Crystal	Space group	System	Theory	Remark	Ionization potential (IP) [eV]
Pb4SnTe5	I4/mmm	(100)-oriented surface, 9.1 Å film	GGA-PBEsol	-	4.54
CdI2 (cadmium diiodide)	P-3m1	2D sheet, 4 layers	mBEEF	-	6.92
SnZnSSe	P3m1	2D sheet, 2 layers	HISS	doubtful	5.49
Sb6S4Te5	Cm	2D sheet, 2 layers	r2SCAN+rVV10+SOC	doubtful	4.95